r²SCAN run on amorphous In-Ga-Zn-O (In:Ga:Zn = 2:1:2), Zn atom (bonded to 3 O and 1 H; to 4 O without the defect; 1.71 Å from the defect) at an O vacancy with one H 2.3 Å away (charge -1; as H on metal; the missing O was bonded to 2 In and 1 Zn; the metals nearest to the vacant site are In at 1.6 Å, In at 1.8 Å, Zn at 2.3 Å, Zn at 2.8 Å and Zn at 3.3 Å) (remark: not checked against measurements; a learned potential made the glass; metals trap two of the electrons, and in HSE06 such forms are almost never as stable as charge +1; without the cell's charged background, about 0.2 eV higher per unit of positive charge; with the core hole its sign may differ) finished: initial-state Zn 1s binding energy relative to the average for zinc in the defect-free film = 0.68 eV, initial-state chemical shift of the Zn 1s XPS binding energy from the same atom's defect-free value = 0.75 eV
r²SCAN run on Ga-Zn-O in the amorphous phase (Ga:Zn at. ratio 1:5), Zn atom (bonded to 3 O; to 4 O without the defect; 1.79 Å from the defect) at an O vacancy (charge +2; the missing O was bonded to 1 Ga and 2 Zn; nearest metals Zn at 1.8 Å, Zn at 1.8 Å, Ga at 2.9 Å, Zn at 3.1 Å and Zn at 3.5 Å) (remark: not checked against measurements; a learned potential made the glass; without the cell's charged background, about 0.2 eV higher per unit of positive charge; with the core hole its sign may differ) finished: initial-state Zn 1s binding energy relative to the average for zinc in the defect-free film = 0.49 eV, initial-state chemical shift of the Zn 1s XPS binding energy from the same atom's defect-free value = 0.53 eV
r²SCAN run on Ga-Zn-O in the amorphous phase (Ga:Zn at. ratio 2:1), Zn atom (bonded to 4 O; 2.62 Å from the defect) at interstitial H (charge +1; as a hydroxyl; nearest metals Ga at 2.4 Å, Zn at 2.5 Å, Zn at 2.6 Å, Ga at 2.8 Å and Ga at 3.1 Å) (remark: not checked against measurements; a learned potential made the glass; without the cell's charged background, about 0.2 eV higher per unit of positive charge; with the core hole its sign may differ) finished: initial-state Zn 1s binding energy relative to the average for zinc in the defect-free film = 0.45 eV, initial-state chemical shift of the Zn 1s XPS binding energy from the same atom's defect-free value = 0.66 eV
r²SCAN run on In-Zn-O in the amorphous phase (In:Zn at. ratio 1:2), Zn atom (bonded to 4 O; 3.22 Å from the defect) (the higher in shift of 2 such) at an O vacancy (charge 0; the missing O was bonded to 2 In and 2 Zn; nearest metals In at 1.7 Å, Zn at 2.1 Å, Zn at 2.4 Å, In at 2.6 Å and Zn at 3.2 Å) (remark: not checked against measurements; a learned potential made the glass; it may ionize in a larger cell; with the core hole its sign may differ) finished: initial-state Zn 1s binding energy relative to the average for zinc in the defect-free film = 0.41 eV, initial-state chemical shift of the Zn 1s XPS binding energy from the same atom's defect-free value = 0.11 eV